DFT results

r²SCAN with spin–orbit coupling gives Ag2HgSnSe2S2 (Fmm2) (remark: The undoped crystal's own electrons and holes change the coefficient by 10 μV/K or more up to 10¹⁹ per cm³ at 300 K, up to 10²⁰ at 600 K and up to 10²⁰ at 900 K, and the second set's often at heavier doping and lower temperature too. Those values, of which some even have their sign reversed, hang on the gap, and on giving electrons and holes the same relaxation time. r2SCAN usually makes a gap too narrow. HSE06 gives these bands a gap of 0.59 eV) a undoped Seebeck coefficient (300 K) of -76 μV/K, a undoped Seebeck coefficient (600 K) of -59 μV/K and a undoped Seebeck coefficient (900 K) of -51 μV/K.
r²SCAN with spin–orbit coupling gives MgB2C2 (Pnnm) a undoped Seebeck coefficient (a, 900 K) of -258 μV/K, a undoped Seebeck coefficient (b, 900 K) of -446 μV/K and a undoped Seebeck coefficient (c, 900 K) of -46 μV/K.